Computed values

| Crystal | Case | Functional | Remark | Result |
|---|---|---|---|---|
| amorphous form of GaF₃ | ligand transfer F* + SiCl4 → Cl* + SiFCl3, which hands Cl to a top Ga atom (originally bonded to 5 F), 1.39 nm² cell | transition-state theory on r2SCAN+rVV10 | this method missed its lab check on barriers; one site of one small amorphous model | lg(r/s⁻¹) per free surface site at 150 °C, starting from the gas at a pressure of 1 Torr 1.4; lg(r/s⁻¹) per free surface site at 250 °C, starting from the gas at a pressure of 1 Torr 1.3; lg(r/s⁻¹) per free surface site at 350 °C, starting from the gas at a pressure of 1 Torr 1.2; log10 of the rate coefficient in s⁻¹ for crossing the activation barrier from the adsorbed state, 150 °C 6.8; log10 of the rate coefficient in s⁻¹ for crossing the activation barrier from the adsorbed state, 250 °C 7.7; log10 of the rate coefficient in s⁻¹ for crossing the activation barrier from the adsorbed state, 350 °C 8.3 |
| H-terminated Si₀.₅Ge₀.₅(100)-(2×1) with one H per dimer atom | etch step H2O2(g) → H2O (near the surface, with no covalent bond to it) + O (on a further Ge and its neighbour Ge), with the surface's Ge-Ge and Ge-Ge parted (the first reaction of H2O2 near the Ge-Ge back bond of (*Ge)(*Si)(*SiH)GeH), near the site: one Ge that starts bonded to Si at 2.38, Ge at 2.44, Ge at 2.44 and Ge at 2.46 Å, 1.22 nm² cell | transition-state theory on RPBE//r2SCAN+rVV10 | r2SCAN+rVV10 missed its lab check on barriers; another bond may react more easily; one random arrangement of the alloy | log10 of the rate of passage through the TS in s⁻¹ per free site from the gas-phase reactant at 1 Torr and 25 °C -10.6; log10 of the rate of passage through the TS in s⁻¹ per free site from the gas-phase reactant at 1 Torr and 250 °C -4.7; log10 of the rate of passage through the TS in s⁻¹ per free site from the gas-phase reactant at 1 Torr and 600 °C -1.3 |
| otherwise adsorbate-free AlN(101̄0) | reaction NH3(g) + C2H5* → NH2* + C2H6(g) (exchange with a surface group; the molecule's H atom bonds to the surface group's C atom, and the rest of the molecule stays on the surface) at a surface Al atom, a neighbouring N bears H, 1.23 nm² cell | transition-state theory on r2SCAN+rVV10 | not checked against measurements | lg(r/s⁻¹) per vacant site for reaction from the gas phase at 1100 °C and 1 Torr 4.4; lg(r/s⁻¹) per vacant site for reaction from the gas phase at 1350 °C and 1 Torr 4.2; lg(r/s⁻¹) per vacant site for reaction from the gas phase at 1600 °C and 1 Torr 4.1; log10(kf/s⁻¹) at 1100 °C starting from the adsorbed pre-reaction complex 7.8; log10(kf/s⁻¹) at 1350 °C starting from the adsorbed pre-reaction complex 8.7; log10(kf/s⁻¹) at 1600 °C starting from the adsorbed pre-reaction complex 9.3 |
| bare zinc-blende ZnS(110) | etch step XeF2(g) → F (on 1 Zn) + XeF (on 1 S) (XeF2 breaking its Xe-F bond), 1.22 nm² cell | transition-state theory on rev-vdW-DF2//r2SCAN+rVV10 | not checked against measurements | lg(r/s⁻¹) per free surface site at 25 °C, starting from the gas at a pressure of 1 Torr 4.1; lg(r/s⁻¹) per free surface site at 250 °C, starting from the gas at a pressure of 1 Torr 3.2; lg(r/s⁻¹) per free surface site at 600 °C, starting from the gas at a pressure of 1 Torr 2.9; log10 of the rate coefficient in s⁻¹ for crossing the activation barrier from the adsorbed state, 25 °C 6.5; log10 of the rate coefficient in s⁻¹ for crossing the activation barrier from the adsorbed state, 250 °C 9.0; log10 of the rate coefficient in s⁻¹ for crossing the activation barrier from the adsorbed state, 600 °C 10.4 |
| HfF4(100) | ligand transfer F* + SnCl4 → Cl* + SnFCl3, which hands Cl to a top Hf atom (originally bonded to 6 F), 1.52 nm² cell | transition-state theory on r2SCAN+rVV10 | this method missed its lab check on barriers; a higher saddle may lie on the way; the products lie above the transition state | lg(r/s⁻¹) per free surface site at 150 °C, starting from the gas at a pressure of 1 Torr 3.0; lg(r/s⁻¹) per free surface site at 250 °C, starting from the gas at a pressure of 1 Torr 2.4; lg(r/s⁻¹) per free surface site at 350 °C, starting from the gas at a pressure of 1 Torr 2.0; log10 of the rate coefficient in s⁻¹ for crossing the activation barrier from the adsorbed state, 150 °C 6.5; log10 of the rate coefficient in s⁻¹ for crossing the activation barrier from the adsorbed state, 250 °C 7.6; log10 of the rate coefficient in s⁻¹ for crossing the activation barrier from the adsorbed state, 350 °C 8.3 |
| hydrogen-terminated silicon (110) with one Si-H bond per top-layer atom | etch step (*Si)(*SiH)2Si• + PF5(g) → (*Si)(*SiH)2SiF + PF4(g) (the dangling bond taking F from PF5), 1.25 nm² cell | transition-state theory on r2SCAN+rVV10 | this method missed its lab check on barriers; semilocal DFT tends to lower or remove radicals' barriers | log10 of the rate of passage through the TS in s⁻¹ per free site from the gas-phase reactant at 1 Torr and 25 °C -4.1; log10 of the rate of passage through the TS in s⁻¹ per free site from the gas-phase reactant at 1 Torr and 250 °C -1.8; log10 of the rate of passage through the TS in s⁻¹ per free site from the gas-phase reactant at 1 Torr and 600 °C -0.3; log₁₀[k(25 °C)/s⁻¹] for reaction from the adsorbed complex 4.1; log₁₀[k(250 °C)/s⁻¹] for reaction from the adsorbed complex 7.5 |
| otherwise H-terminated GaN(0001) | reaction NH3(g) + CH3* → NH2* + CH4(g) (exchange with a surface group; the molecule's H atom bonds to the surface group's C atom, and the rest of the molecule stays on the surface) at a surface Al atom next to Ga, H on three top atoms in four, a neighbouring Ga bears H, 1.05 nm² cell | transition-state theory on RPBE//r2SCAN+rVV10 | not checked against measurements | log rate (base 10, s⁻¹ per free site) with the gas at 1 Torr as the initial state, at 700 °C 1.6; log rate (base 10, s⁻¹ per free site) with the gas at 1 Torr as the initial state, at 900 °C 1.7; log rate (base 10, s⁻¹ per free site) with the gas at 1 Torr as the initial state, at 1100 °C 1.8; lg(k/s⁻¹), adsorbed state → TS, at 700 °C 7.2; lg(k/s⁻¹), adsorbed state → TS, at 900 °C 8.2; lg(k/s⁻¹), adsorbed state → TS, at 1100 °C 8.9 |
| hydroxylated monoclinic HfO₂(1̄11) with 2.3×10¹⁴ cm⁻² terminal and 2.3×10¹⁴ cm⁻² bridging OH groups | reaction O-W(NtBu)2(NMe2)* + H2O → O-W(NtBu)2(OH)* + HNMe2 (co-reactant's ligand exchange; following O-H* + W(NtBu)2(NMe2)2 → O-W(NtBu)2(NMe2)* + HNMe2; the grafted W is bonded to two O of the surface), 1.31 nm² cell | transition-state theory on r2SCAN+rVV10 | this method missed its lab check on barriers; a higher saddle may lie on the way; the barrier may be largely the molecule's release from another site | log rate (base 10, s⁻¹ per free site) with the gas at 1 Torr as the initial state, at 300 °C -4.1; log rate (base 10, s⁻¹ per free site) with the gas at 1 Torr as the initial state, at 400 °C -3.0; lg(k/s⁻¹), adsorbed state → TS, at 100 °C -13.8; lg(k/s⁻¹), adsorbed state → TS, at 200 °C -7.9; lg(k/s⁻¹), adsorbed state → TS, at 300 °C -4.0; lg(k/s⁻¹), adsorbed state → TS, at 400 °C -1.3 |
| (110) ZnF₂ | ligand transfer F* + SiBr4 → Br* + SiFBr3, which hands Br to a top Zn atom (originally bonded to 5 F), 1.65 nm² cell | transition-state theory on r2SCAN+rVV10 | this method missed its lab check on barriers | lg(r/s⁻¹) per free surface site at 150 °C, starting from the gas at a pressure of 1 Torr 2.4; lg(r/s⁻¹) per free surface site at 250 °C, starting from the gas at a pressure of 1 Torr 2.0; lg(r/s⁻¹) per free surface site at 350 °C, starting from the gas at a pressure of 1 Torr 1.8; log10 of the rate coefficient in s⁻¹ for crossing the activation barrier from the adsorbed state, 150 °C 4.0; log10 of the rate coefficient in s⁻¹ for crossing the activation barrier from the adsorbed state, 250 °C 5.6; log10 of the rate coefficient in s⁻¹ for crossing the activation barrier from the adsorbed state, 350 °C 6.7 |
| β-Si₃N₄(0001) terminated with 6.0 NH₂ and 6.0 NH groups per nm² | reaction N-Zr(C5H5)(NH2)(NMe2)* + NH3 → N-Zr(C5H5)(NH2)2* + HNMe2 (co-reactant's ligand exchange; following N-H* + ZrCp(NMe2)3 → N-Zr(C5H5)(NMe2)2* + HNMe2 and then N-Zr(C5H5)(NMe2)2* + NH3 → N-Zr(C5H5)(NH2)(NMe2)* + HNMe2; the grafted Zr is bonded to one NH of the surface), 1.50 nm² cell | transition-state theory on RPBE//r2SCAN+rVV10 | r2SCAN+rVV10 missed its lab check on barriers | lg(r/s⁻¹) per vacant site for reaction from the gas phase at 100 °C and 1 Torr -15.0; lg(r/s⁻¹) per vacant site for reaction from the gas phase at 200 °C and 1 Torr -11.3; lg(r/s⁻¹) per vacant site for reaction from the gas phase at 300 °C and 1 Torr -8.8; lg(r/s⁻¹) per vacant site for reaction from the gas phase at 400 °C and 1 Torr -7.1 |
| bare (110) surface of GaSb | etch step NF3(g) → F (on 1 Ga) + NF2 (on 1 Sb) (NF3 breaking its N-F bond), 1.58 nm² cell | transition-state theory on RPBE//r2SCAN+rVV10 | not checked against measurements | log10 of the rate of passage through the TS in s⁻¹ per free site from the gas-phase reactant at 1 Torr and 25 °C -3.8; log10 of the rate of passage through the TS in s⁻¹ per free site from the gas-phase reactant at 1 Torr and 250 °C -1.0; log10 of the rate of passage through the TS in s⁻¹ per free site from the gas-phase reactant at 1 Torr and 600 °C 0.7 |
| α-cristobalite SiO₂(101) at a surface fluorine density of 4.9 nm⁻² | ligand transfer F* + CH3OH → OCH3* + HF, which hands OCH3 to a top Si atom (originally bonded to 3 O and 1 F), 1.63 nm² cell | transition-state theory on ωB97M-V//r2SCAN+rVV10 | r2SCAN+rVV10 missed its lab check on barriers | lg(r/s⁻¹) per free surface site at 150 °C, starting from the gas at a pressure of 1 Torr -8.3; lg(r/s⁻¹) per free surface site at 250 °C, starting from the gas at a pressure of 1 Torr -6.5; lg(r/s⁻¹) per free surface site at 350 °C, starting from the gas at a pressure of 1 Torr -5.2; log10 of the rate coefficient in s⁻¹ for crossing the activation barrier from the adsorbed state, 150 °C -2.2; log10 of the rate coefficient in s⁻¹ for crossing the activation barrier from the adsorbed state, 250 °C 0.4; log10 of the rate coefficient in s⁻¹ for crossing the activation barrier from the adsorbed state, 350 °C 2.2 |